{"compound": "Ti3AlC", "space_group": "C2/m, #12", "method": "DFT-r2SCAN", "density of states within about 0.4 eV of the Fermi level [states/eV per atom]": 0.650}
{"compound": "Mg2Rh3Ge2", "space_group": "R-3m, #166", "system": "(10-11) surface, film thickness 10.9 Å", "method": "r2SCAN+SOC", "remark": "doubtful: it includes the strain energy of another functional's geometry", "surface energy [J/m²]": 1.63}
{"compound": "ilmenite-type zinc metagermanate", "system": "Nb at the Ge position (NbGe), doped with 7.14% niobium", "method": "DFT-r2SCAN", "lattice constant a [Å]": 4.997, "lattice constant c [Å]": 13.85, "mean distance from the doped site to its 6 nearest neighbours [Å]": 2.038, "change in volume per atom [%]": 1.204}
{"compound": "copper diselenide (CuSe2)", "space_group": "P63/mmc, #194", "system": "(11-20) surface, film thickness 9.5 Å", "method": "SCAN+rVV10", "remark": "doubtful: it includes the strain energy of another functional's geometry", "surface energy [J/m²]": 0.49}